compound & space group & system & method & remark & result \\
\hline
SrMgP3O2N5 & P21/c & N on O's site, site 4e at 0.21 0.09 0.13 & HSE06 hybrid DFT & - & E(0/-1) - E$_{VBM}$ 0.99 eV; E$_{CBM}$ - E(0/-1) 4.63 eV \\
cobalt pyroborate (Co$_2$B$_2$O$_5$) & P-1 & (01-1) surface, top layer O, then Co & r²SCAN+U & - & outward displacement of the outermost O atoms relative to the slab centre -0.08 Å \\
Ag2CdSnS4 & I-42m & (001) surface, ending in half a plane of Ag over 2 S, from the bulk band edges & r²SCAN+rVV10 & - & ionization potential 5.39 eV \\
ordered Sb$_2$Se$_{2.25}$S$_{0.75}$ (01-1) & P-1 & top layer 2 Se, then 2 Se & r²SCAN+rVV10 & - & occupied surface-state level above the bulk VBM 0.12 eV; mean of the two principal surface stresses (tension positive) 0.2 N/m \\
Ag6Mo10O33 & P-1 & interstitial H & DD-RSH-CAM & further charges may be stable & E(+1/0) - E$_{VBM}$ 2.60 eV; E$_{CBM}$ - E(+1/0) 1.65 eV \\
BaSc$_2$Bi$_2$S (barium scandium bismuth sulfide) & P4/mmm & (001) surface, top layer a half layer of Ba, then Bi & r²SCAN+rVV10 & - & outward displacement of the outermost Ba atoms relative to the slab centre -0.57 Å \\
BaFGaO$_4$Sr$_2$ & I4/mcm & - & r²SCAN with HSE06 band edges & - & p-type pinning energy E$_{pin}$(p) − E$_{VBM}$ 0.75 eV; n-type Fermi-level limit below the conduction band edge 1.96 eV \\
YCrS$_3$ (yttrium chromium sulfide) & Pnma & (121) surface, top layer S (out of 3 S), then 2 S (out of 3 S) and S & r2SCAN meta-GGA & - & surface energy γ 0.85 J/m² \\
monoclinic hafnia & P2$_1$/c & Mg$_\text{Hf}$–V$_\text{O}$ pair & PBE0 & the host may rearrange around Mg_Hf–v_O(+2) & complex binding energy (positive means attraction) for (Mg$_\text{Hf}$–V$_\text{O}$)$^{••}$ formed from Mg$_\text{Hf}^{×}$ + V$_\text{O}^{••}$ 1.08 eV \\
perovskite YGaO3 & Pnma & (100) surface, ending in 2 O over Y, from the bulk band edges & r2SCAN meta-GGA & - & ionization potential 7.04 eV \\
zirconium tin carbide MAX phase (10-10) & - & top layer Sn (out of Zr$_2$Sn), then 2 Zr (out of Zr$_2$Sn) and 2 C & r2SCAN meta-GGA & - & outward displacement of the outermost Sn atoms relative to the slab centre 0.01 Å \\
O$_2$ScSeY & P2$_1$/m & Se$_\text{O}$, 2e Wyckoff site, (x, y, z) = (0.97, 0.25, 0.1) & HSE06 hybrid DFT & - & E(+2/0) - E$_{VBM}$ 1.43 eV; E$_{CBM}$ - E(+2/0) 1.82 eV \\
LaPO4 & P21/c & (010) surface, ending in O over O and LaPO & r2SCAN meta-GGA & - & surface energy γ 0.63 J/m² \\
ordered Sr$_{0.5}$Ca$_{0.5}$O & I4$_1$/amd & V$_\text{O}$ & r²SCAN with HSE06 band edges & further charges may be stable & E(+2/+1) - E$_{VBM}$ 2.33 eV; E$_{CBM}$ - E(+2/+1) 2.69 eV; E(+1/0) - E$_{VBM}$ 3.97 eV; E$_{CBM}$ - E(+1/0) 1.05 eV \\
Gd2WO6 & P212121 & (001) surface, ending in O over O, O and W, from the bulk band edges & r2SCAN meta-GGA & - & electron affinity 4.09 eV \\
molybdenum(VI) oxide (MoO$_3$) & P6$_3$/m & Li$_\text{i}$ & r²SCAN with HSE06 band edges & further charges may be stable & luminescence band width at 300 K for capture of a hole by the defect with charge 0 0.64 eV \\